crystal & space group & theory & result & lab value \\
\hline
orthorhombic LaLuO$_6$Sc$_2$ & Pmc2$_1$ & r2SCAN & ρ 6.58 g/cm³; ΔE vs. competing phases 41 meV/atom; energy of cohesion 7.14 eV per atom & - \\
tetragonal BaHoNi$_2$O$_5$ & P4/mmm & r2SCAN & ρ 7.60 g/cm³; ΔE vs. competing phases 17 meV/atom; density of states at the Fermi level 0.10 per eV per atom & - \\
tetragonal CsMgSb & P4/nmm & r2SCAN+rVV10 & ρ 4.33 g/cm³; ΔE vs. competing phases -102 meV/atom; energy of cohesion 2.55 eV per atom & - \\
monoclinic Cl$_2$GeNa$_2$Se & P2$_1$/m & r2SCAN+rVV10 & ρ 3.29 g/cm³; ΔE vs. competing phases 37 meV/atom; energy of cohesion 3.42 eV per atom & - \\
rhombohedral Ca$_3$CuN$_4$Zr$_2$ & R3m & r2SCAN+rVV10 & ρ 4.70 g/cm³; energy of cohesion 5.56 eV per atom; density of states at the Fermi level 0.226 per eV per atom & - \\
L12 Pt3Zn & Pm-3m & r2SCAN & ρ 18.27 g/cm³; ΔE vs. competing phases -6 meV/atom; energy of cohesion 4.97 eV per atom; density of states at the Fermi level 0.95 per eV per atom & - \\
zinc-blende MgSe & F-43m & r2SCAN+rVV10 & ρ 3.29 g/cm³; ΔE vs. competing phases 24 meV/atom; energy of cohesion 3.71 eV per atom & MgSe (phase not stated): cohesive energy = 662 kJ/mol (heats of formation); MgSe (rock salt, Fm-3m): density = 4.21 g/cm³ \\
tetragonal AlRe & P4/nmm & r2SCAN+rVV10 & ρ 12.62 g/cm³; ΔE vs. competing phases -27 meV/atom; energy of cohesion 6.22 eV per atom; density of states at the Fermi level 0.15 per eV per atom & - \\
hexagonal GaN$_3$Ti$_4$ & P6$_3$/mmc & r2SCAN & ρ 5.64 g/cm³; ΔE vs. competing phases -19 meV/atom; energy of cohesion 6.15 eV per atom; density of states at the Fermi level 0.17 per eV per atom & - \\
cubic tantalum dihydride & Fm$\bar{3}$m & r2SCAN & ρ 13.25 g/cm³; energy of cohesion 4.30 eV per atom; density of states at the Fermi level 0.35 per eV per atom & - \\
LiYCu2O4 & P4/mmm & r2SCAN & ρ 5.49 g/cm³; ΔE vs. competing phases 98 meV/atom; energy of cohesion 4.99 eV per atom & - \\
tetragonal NbSbZn & P4/nmm & r2SCAN+rVV10 & ρ 8.10 g/cm³; ΔE vs. competing phases 278 meV/atom; energy of cohesion 3.74 eV per atom; density of states at the Fermi level 0.84 per eV per atom & - \\
cubic BaPPd$_8$ & Fm$\bar{3}$m & PBEsol & ρ 8.93 g/cm³; density of states at the Fermi level 1.16 per eV per atom & - \\
tetragonal BeCu$_2$S$_4$Si & I$\bar{4}$ & r2SCAN & ρ 3.67 g/cm³; ΔE vs. competing phases -14 meV/atom; energy of cohesion 4.25 eV per atom & - \\
rhombohedral Br$_6$Hg$_3$Te$_2$Zr & R$\bar{3}$m & r2SCAN+rVV10 & ρ 5.86 g/cm³; ΔE vs. competing phases -18 meV/atom; energy of cohesion 2.76 eV per atom & - \\
rhombohedral Bi$_4$STe$_2$ & R$\bar{3}$m & vdW-DF-cx & ρ 8.39 g/cm³; ΔE vs. competing phases 12 meV/atom; density of states at the Fermi level 0.02 per eV per atom & density = 8.3 g/cm³ (joseite B, natural mineral) \\